Calculated properties

ordered PtSe0.125S0.875 (P1) (under uniaxial strain of -0.8% in the [010] direction) was studied in CHGNet 0.3.0 (machine-learned potential), where its energy relative to the unstrained cell equals 0.166 meV/atom and its uniaxial stress, positive in tension equals -0.348 GPa. Within r²SCAN, NaCu2VS4 (P-42m) (under uniaxial strain of -1.2% in the [110] direction) is found to have an energy relative to the unstrained cell of 0.602 meV/atom and a uniaxial stress, positive in tension of -0.588 GPa. ordered Sn0.5Si0.5C3 (Amm2) (under uniaxial strain of +2% in the [010] direction) was studied in r²SCAN+rVV10, where its energy relative to the unstrained cell equals 0.352 meV/atom and its uniaxial stress, positive in tension equals 0.467 GPa. Fe2IrRh3Pt3 (Cm) (ε_biax = +0.5% in the (010) plane) was studied in SevenNet-l3i5 (machine-learned potential) (remark: not the ground state), where its energy relative to the unstrained cell equals 0.403 meV/atom and its mean in-plane stress, positive in tension equals 0.928 GPa. SrMg2Ag4 (I4/mmm) (under uniaxial strain of +2% in the [110] direction) was studied in GGA-PBEsol, where its energy relative to the unstrained cell equals 1.850 meV/atom and its uniaxial stress, positive in tension equals 1.457 GPa. Within PET-OMat-S (machine-learned potential), ordered In0.25Ga0.5Al0.25As (Pm) (under uniaxial strain of +1.5% in the [100] direction) is found to have an energy relative to the unstrained cell of 1.492 meV/atom and a uniaxial stress, positive in tension of 1.286 GPa. indium(II) selenide (C2/m) (ε_biax = -1.5% in the (100) plane) was studied in PET-MAD-S 1.6+D3(BJ) (machine-learned potential) (remark: doubtful: it relaxed to a cell whose proportions differ from the given one's by over 8%), where its energy relative to the unstrained cell equals 2.279 meV/atom and its mean in-plane stress, positive in tension equals -0.900 GPa. Within r²SCAN, TiSiGe (Fdd2) (+3% [100] uniaxial strain, lateral dimensions fixed) (remark: doubtful) is found to have an energy relative to the unstrained cell of 10.27 meV/atom. MgPd3Cu2 (P-3m1) (ε_biax = +4.5% in the (10-10) plane) was studied in DFT-LDA, where its energy relative to the unstrained cell equals 36.49 meV/atom and its mean in-plane stress, positive in tension equals 9.345 GPa. Within PET-OMAD-S (machine-learned potential), HfNb2Pd15Si3 (Cmmm) (under uniaxial strain of +1.6% in the [010] direction) is found to have an energy relative to the unstrained cell of 2.505 meV/atom and a uniaxial stress, positive in tension of 3.242 GPa. Ga2TeSe2 (P1) (-2.4% biaxial strain in the (001) plane) was studied in SevenNet-l3i5+D3(BJ) (machine-learned potential), where its energy relative to the unstrained cell equals 7.973 meV/atom and its mean in-plane stress, positive in tension equals -2.090 GPa. GeF4 (C2/c) (+3% biaxial strain in the (010) plane, other dimensions held) was studied in r²SCAN+D3(BJ), where its energy relative to the unstrained cell equals 2.050 meV/atom and its mean in-plane stress, positive in tension equals 0.698 GPa.